Formula	Symmetry	Case	Functional	Remark	Result
HfO2	Pca21	Sc on Hf's site next to interstitial H, charge -1, spin 1/2, about C1 symmetry, nucleus: O with 4 Hf at 2.11 to 2.27 Å, 2.7 Å from the atom with the most spin	HSE06 hybrid DFT	this charge is never the stable one; the electron may be partly the host's own; the sign means little, as η is near 1	quadrupole coupling eQVzz/h of ¹⁷O -1.14 MHz; field-gradient asymmetry η 0.93
α-Al2O3	R-3c	Ru on Al's site, charge +1, spin 1, about C1 symmetry, nucleus: O with 3 Al at 1.86 to 2.02 Å and 1 Ru at 1.95 Å, 1.95 Å from the atom with the most spin	PBEsol on HSE06 geometries	the sign means little, as η is near 1	quadrupole coupling eQVzz/h of ¹⁷O 3.49 MHz